{"formula": "strontium ruthenium hydride (Sr₅Ru₃H₁₆)", "sg": "R3m", "case": "gap: HSE06, wavelength: 589, thickness: 500", "xc": "r2SCAN", "computed Kane parameter Ep for the transition across the lowest direct bandgap [eV]": 0.00}
{"formula": "rubidium gadolinium scandium oxide (Rb₂GdScO₄)", "sg": "P3̄1m", "case": "gap: HSE06, wavelength: 589, thickness: 500", "xc": "r2SCAN+rVV10", "computed Kane parameter Ep for the transition across the lowest direct bandgap [eV]": 0.09}
{"formula": "Ca₁₄Ac₇P₆NI₂₈", "sg": "P3", "case": "gap: HSE06, wavelength: 589, thickness: 500", "xc": "r2SCAN", "computed Kane parameter Ep for the transition across the lowest direct bandgap [eV]": 0.57}
{"formula": "yttrium silver aluminum oxide (Y₂₃AgAl₈O₄₈)", "sg": "P1", "case": "gap: HSE06, wavelength: 589, thickness: 500", "xc": "r2SCAN", "computed Kane parameter Ep for the transition across the lowest direct bandgap [eV]": 0.03}
{"formula": "Mg2Ni2Ta2O9", "sg": "P-3c1", "case": "gap: HSE06, wavelength: 589, thickness: 500", "xc": "r2SCAN+U", "computed Kane parameter Ep for the transition across the lowest direct bandgap [eV]": 0.22}
{"formula": "cadmium chloride hydroxide", "sg": "R3m", "case": "gap: HSE06, wavelength: 589, thickness: 500", "xc": "r2SCAN+rVV10", "computed Kane parameter Ep for the transition across the lowest direct bandgap [eV]": 0.15}
{"formula": "Heusler Fe₂TiSi", "case": "gap: G0W0, wavelength: 589, thickness: 500", "xc": "r2SCAN", "computed Kane parameter Ep for the transition across the lowest direct bandgap [eV]": 1.04}
{"formula": "ilmenite-type cadmium metastannate", "case": "gap: HSE06, wavelength: 589, thickness: 500", "xc": "r2SCAN", "computed Kane parameter Ep for the transition across the lowest direct bandgap [eV]": 0.00}
{"formula": "NaHoGe₂Te₄", "sg": "Pbam", "case": "gap: HSE06, wavelength: 589, thickness: 500", "xc": "r2SCAN+rVV10", "remark": "4f levels left out", "computed Kane parameter Ep for the transition across the lowest direct bandgap [eV]": 0.00}
{"formula": "Ti₁₆Ge₈O₄₇Te", "sg": "P1", "case": "gap: HSE06, wavelength: 589, thickness: 500", "xc": "r2SCAN", "computed Kane parameter Ep for the transition across the lowest direct bandgap [eV]": 0.00}